ZnGePAs (#9)
functional: HSE06
calculated minimum direct band gap: 1.627 eV

Rb₂NiH₄, (100) slab, about 9 Å thick (on the ordered crystal's own axes)
functional: r2SCAN
calculated minimum direct band gap: 1.581 eV

Li9BiSb2 (Immm)
functional: HISS+SOC
calculated minimum direct band gap: 1.268 eV

HfS (#109), (1 0 0) facet, 11.8 Å film
functional: PBEsol
remark: doubtful: the gap is so narrow that the bands may be crossed or inverted
calculated minimum direct band gap: 0.121 eV

In₄S₃Se₃ (#6), ultrathin sheet, 1 layer
functional: HSE06+D3(BJ)
calculated minimum direct band gap: 1.262 eV
harmonic average of the effective mass of holes over crystal directions: 0.406 m₀

Ag₂AlF₅, (010) slab, about 14 Å thick (on the ordered crystal's own axes), with H for the outermost F
functional: HSE06
calculated minimum direct band gap: 2.986 eV

CdHg2Zn2Te5 (I-4m2), (100) surface, 4.5 Å film
functional: HISS
calculated minimum direct band gap: 2.529 eV

SrTiN₂, (100) slab, about 10 Å thick, with Ge for the outermost Ti
functional: mTASK
calculated minimum direct band gap: 1.577 eV

ScBiO4 (P2/c), (001) surface, 10.6 Å film
functional: HISS
calculated minimum direct band gap: 2.974 eV

ScAgF₄ (#14), (0 1 0) facet, 12.9 Å film
functional: AM05
calculated minimum direct band gap: 2.550 eV

CsNa₂H₂F (#71), (0 1 0) facet, 9.2 Å film
functional: HSE06
calculated minimum direct band gap: 3.927 eV

HfSn2Se6 (R-3), sheet, 1 layer
functional: r2SCAN
calculated minimum direct band gap: 1.011 eV

PbZnSeTe (#156), ultrathin sheet, 2 layers
functional: LDA
calculated minimum direct band gap: 0.571 eV

Pb₂HgF₆ (#71), (1 0 0) facet, 8.2 Å film
functional: HSE06
calculated minimum direct band gap: 4.495 eV

Mo₂RuTe₄ (#2), (0 1 0) facet, 13.9 Å film
functional: LAK
calculated minimum direct band gap: 0.440 eV

FrGaSSe (#2), (1 1 0) facet, 10.6 Å film
functional: HSE06
calculated minimum direct band gap: 3.470 eV